the aqueous cleavage of the Si-N bond of Si(OH)-NH at a corner of the cage Si4(NH)6, whose other corners bear H (a cluster model of silicon nitride) by water (helped by H3PO4), 3 further explicit waters, etchant at 1 mol/L, associative path by LC-ωPBE-D3(BJ)/SMD//B3LYP-D4 (remark: this method missed its lab check; the change with temperature is unreliable; ωB97M-V's Si-N barriers are far below those from measured etch rates) => decadic logarithm of the Eyring–Polanyi rate per bond in s⁻¹ at 80 °C with etchant at 1 mol dm⁻³ 5.0, decadic logarithm of the Eyring–Polanyi rate per bond in s⁻¹ at 160 °C with etchant at 1 mol dm⁻³ 6.4
Si–Ge bond cleavage in SiF$_{3}$-GeH$_{3}$ (a cluster model of SiGe) by OH⁻ in aqueous solution, 3 further explicit waters, etchant at 1 mol/L, associative path by LC-ωPBE-D3(BJ)/SMD//B3LYP-D4 (remark: this method missed its lab check; the change with temperature is unreliable; ωB97M-V's barriers for Ge and SiGe are far above those from measured etch rates) => decadic logarithm of the Eyring–Polanyi rate per bond in s⁻¹ at 80 °C with etchant at 1 mol dm⁻³ 1.7
aqueous cleavage of the Ga-O bond of Ga(OH)2(H2O)-OZn(OH)(H2O)2 (a cluster model of an oxide of In, Ga, Zn or Sn, such as IGZO or ITO) by HF with H3O⁺, 3 further explicit waters, etchant at 1 mol/L, its parts already together, a path on which the metal first binds the new group by r2SCAN-D4/SMD//B3LYP-D4 (remark: this method missed its lab check; the change with temperature is unreliable; the metal has fewer neighbors than in many solids, so may react far more easily than its film; the metal may hold too few waters; ωB97M-V's barriers on metals are below measured ones; forms with a further bridge, which can be much lower, were left out) => per-bond log10 TST rate (rate in s⁻¹) for 1 M preassociated etchant at T = 80 °C 4.0
HF-assisted hydrolysis of the Si–Si bond in the silicon cluster model Si(OH)$_{3}$-SiH$_{3}$ in aqueous solution, 3 further explicit waters, etchant at 1 mol/L, associative path by ωB97M-V/C-PCM//B3LYP-D4 (remark: this method missed its lab check; the change with temperature is unreliable) => decadic logarithm of the Eyring–Polanyi rate per bond in s⁻¹ at 80 °C with etchant at 1 mol dm⁻³ -5.4
Si-O bond-breaking step in wet etching of SiO$_{2}$ (modeled by the Si(OH)$_{3}$-OSiH$_{3}$ cluster) by liquid water, 1 further explicit water, in pure water, associative path by PBE0-D3(BJ)/SMD//B3LYP-D4 (remark: this method missed its lab check; the change with temperature is unreliable) => common logarithm of the transition-state theory (TST) rate per bond per second in pure water at 80 °C -4.7, common logarithm of the transition-state theory (TST) rate per bond per second in pure water at 160 °C -3.1
the aqueous cleavage of the Si-C bond of Si(OH)3-CH2SiH3 (a cluster model of SiC or SiCO) by F⁻, 4 further explicit waters, etchant at 1 mol/L, associative path by ωB97M-V/C-PCM//B3LYP-D4 (remark: this method missed its lab check; the change with temperature is unreliable) => decadic logarithm of the Eyring–Polanyi rate per bond in s⁻¹ at 80 °C with etchant at 1 mol dm⁻³ -7.8
W–O bond cleavage in WO$_{2}$(OH)-OWO$_{2}$OH (a cluster model of WO$_{3}$) by OH⁻ in aqueous solution, 6 further explicit waters, etchant at 1 mol/L, hydrolysis by LC-ωPBE-D3(BJ)/SMD//B3LYP-D4 (remark: this method missed its lab check; the change with temperature is unreliable; the metal has fewer neighbors than in many solids, so may react far more easily than its film; the metal may hold too few waters; ωB97M-V's barriers on metals are below measured ones; forms with a further bridge, which can be much lower, were left out) => decadic logarithm of the Eyring–Polanyi rate per bond in s⁻¹ at 80 °C with etchant at 1 mol dm⁻³ 10.3
breaking of the Si-N bond by OH⁻(aq) in SiN_x modeled as the cluster SiF$_{3}$-N(SiH$_{3}$)$_{2}$, 3 further explicit waters, etchant at 1 mol/L, associative path by PBE0-D3(BJ)/SMD//B3LYP-D4 (remark: this method missed its lab check; the change with temperature is unreliable; ωB97M-V's Si-N barriers are far below those from measured etch rates) => decadic logarithm of the Eyring–Polanyi rate per bond in s⁻¹ at 80 °C with etchant at 1 mol dm⁻³ 0.5
aqueous scission of the indium–oxygen bond in In(OH)$_{2}$(H$_{2}$O)-OIn(OH)$_{2}$(H$_{2}$O) (a molecular model for In$_{2}$O$_{3}$) by HF in the presence of H$_{3}$O⁺, 3 further explicit waters, etchant at 1 mol/L, its parts already together, a path on which the metal first binds the new group by ωB97M-V/C-PCM//B3LYP-D4 (remark: this method missed its lab check; the change with temperature is unreliable; the metal has fewer neighbors than in many solids, so may react far more easily than its film; the metal may hold too few waters; ωB97M-V's barriers on metals are below measured ones; forms with a further bridge, which can be much lower, were left out) => per-bond log10 TST rate (rate in s⁻¹) for 1 M preassociated etchant at T = 80 °C 2.2
aqueous cleavage of the Si-C bond of SiF-CH2 at a corner of the cage Si4(CH2)6, whose other corners bear H (a cluster model of SiC) by HF2⁻, 3 further explicit waters, etchant at 1 mol/L, associative path by LC-ωPBE-D3(BJ)/SMD//B3LYP-D4 (remark: this method missed its lab check; the change with temperature is unreliable) => decadic logarithm of the Eyring–Polanyi rate per bond in s⁻¹ at 80 °C with etchant at 1 mol dm⁻³ -14.8
oxidative reaction of CH3C(O)OOH with the Si–Si linkage of the silicon model cluster SiF$_{3}$–Si(SiH$_{3}$)$_{3}$ in aqueous medium, 3 further explicit waters, etchant at 1 mol/L, multistep oxidation by r2SCAN-D4/SMD//B3LYP-D4 (remark: this method missed its lab check; the change with temperature is unreliable) => decadic logarithm of the Eyring–Polanyi rate per bond in s⁻¹ at 80 °C with etchant at 1 mol dm⁻³ 6.9
aqueous scission of the scandium–oxygen bond in Sc(OH)F(H$_{2}$O)-OSc(OH)$_{2}$(H$_{2}$O) (a molecular model for Sc$_{2}$O$_{3}$) by HF in the presence of H$_{3}$O⁺, 3 further explicit waters, etchant at 1 mol/L, its parts already together, a path on which the metal first binds the new group by ωB97M-V/C-PCM//B3LYP-D4 (remark: this method missed its lab check; the change with temperature is unreliable; the metal has fewer neighbors than in many solids, so may react far more easily than its film; the metal may hold too few waters; ωB97M-V's barriers on metals are below measured ones; forms with a further bridge, which can be much lower, were left out) => per-bond log10 TST rate (rate in s⁻¹) for 1 M preassociated etchant at T = 80 °C 4.2